Computed values

- La6Si7Br3 (Pmmn, No. 59): DFT-r2SCAN mean La Bader volume 23.3 Å^3, mean Si Bader volume 24.9 Å^3, mean Br Bader volume 35.4 Å^3
- TiDySi (P4/nmm, No. 129): DFT-r2SCAN mean Dy Bader volume 18.7 Å^3, mean Ti Bader volume 13.5 Å^3, mean Si Bader volume 29.3 Å^3
- SrTlPS4 (Pnma, No. 62): r2SCAN+rVV10 mean Tl Bader volume 30.4 Å^3, mean Sr Bader volume 18.7 Å^3, mean P Bader volume 9.9 Å^3, mean S Bader volume 29.5 Å^3
- Cu4BiP10 (R3m): DFT-r2SCAN mean Cu Bader volume 15.2 Å^3, mean Bi Bader volume 27.0 Å^3, mean P Bader volume 18.8 Å^3